Simulation summary

According to GGA-PBEsol, ZrSi4C5 in P3m1 has a ρ of 3.835 g/cm3, an average nearest-neighbor distance ⟨dNN⟩ of 1.920 Å, a lattice constant a of 3.154 Å, a unit-cell parameter c of 13.25 Å and an average nearest-neighbor distance at the 4-coordinate Zr site of 2.123 Å. According to rigid-ion Morse (force field), Mg4ZrSnO8 in F-43m has a vL (polycrystal) of 6.662 km s⁻¹, a vt (polycrystal) of 2.765 km s⁻¹ and an elastic Debye temperature θD of 407.4 K. At the rVV10 level, HfGeNb2O8 in Pmm2 shows a heat of formation of -2.58 eV atom⁻¹. According to PBE0@PBE, Ge4S3Se5 in C2 has a computed minimum direct energy gap of 3.503 eV.